Simulation summary

crystal; symmetry; method; Ba 5d partial density of states at the Fermi level per eV per Ba atom; Ca 3d partial density of states at the Fermi level per eV per Ca atom
ordered Ba0.375Ca0.625; R-3m, no. 166; r2SCAN; 0.97; 0.48